Calculated properties

Q: What does r²SCAN give for Ni4SnBiSb2 (Pmm2) (1 + 1 superlattice)?
A: The avg. distance from Bi to its 7 NNs is 2.797 Å.